DFT results

* the reaction CHNH2* → CNH2* + H* on Al/Cu-terminated θ-CuAl2(101): harmonic transition-state theory on r2SCAN+rVV10//rev-vdW-DF2 (remark: the same calculation in rev-vdW-DF2 missed its lab check on barriers) log10(k_f/s⁻¹) at 200 °C 1.3, log10(k_f/s⁻¹) at 300 °C 3.6, log10(k_f/s⁻¹) at 400 °C 5.2, log10 k_b (s⁻¹ per site, unit coverages) at 300 °C 5.8
* [Cu(C₅H₈NO₂)(H₂O)₄]⁺ in aqueous solution, octahedral, doublet, ligand bound by 1 amine N and 1 carboxyl O; ligand, in any protonation state: L-prolinate: ωB97M-V/SMD//B3LYP-D4 with no outer waters WBI(Cu–O_carboxyl) 0.24, WBI of the Cu–N bond to the ligand's amino group 0.27, Cu–O_w Wiberg bond index (min) 0.06, highest WBI among the Cu–H2O bonds 0.15